With SevenNet-0 (machine-learned potential), we obtain for Ti₃Ni₃PtSb₄ (Cm) a bulk modulus of 101 GPa.
Calculations on ScAgZn₆ (Cmmm) (Cmmm order) with PET-OMat-S (machine-learned potential) yield a bulk modulus of 71 GPa.
Calculations on Pt₅Au (P-62m) with SevenNet-l3i5 (machine-learned potential) yield a bulk modulus of 199 GPa.
Calculations on Ta2TiSiC4 (P3m1) with DFT-r2SCAN yield a bulk modulus of 202 GPa.
With DFT-r2SCAN, we obtain for Zr₆C (P-31m) a bulk modulus of 104 GPa.
Calculations on Co₃Fe₃Cu₂ (Cmmm) with PET-OMat-S (machine-learned potential) yield a bulk modulus of 166 GPa.
With MACE-MPA-0 (machine-learned potential), we obtain for Fe₈GaP₄ (I4/m) a bulk modulus of 133 GPa.
Calculations on WRu₈ (I4/mmm) with DFT-r2SCAN yield a bulk modulus of 331 GPa.
Calculations on TaNi₂Mo₈ (C2/m) with DFT-PBEsol yield a bulk modulus of 255 GPa.
With DFT-r2SCAN, we obtain for Pd2Ga (I4/mcm) a bulk modulus of 155 GPa.
With PET-OMAD-S (machine-learned potential), we obtain for In₈N₃As₄P (P3m1) a bulk modulus of 70 GPa.
Calculations on β1-K₂UF₆ with DFT-PBEsol yield a bulk modulus of 49 GPa.